First-principles data

α-cristobalite SiO2(101) with 4.9 F atoms per nm², ligand transfer F* + Htfac → tfac* + HF (tfac = trifluoroacetylacetonate), which hands tfac to a top Si atom (originally bonded to 3 O and 1 F), 1.63 nm² slab cell by r2SCAN+rVV10 (remark: the product has a lower form) => d(O–Si) of the new bond in the product 1.63 Å